formula	space group	theory	theoretical band gap [eV]
Ca3Al2O6	I4/mmm	r2SCAN+D3(BJ)	3.3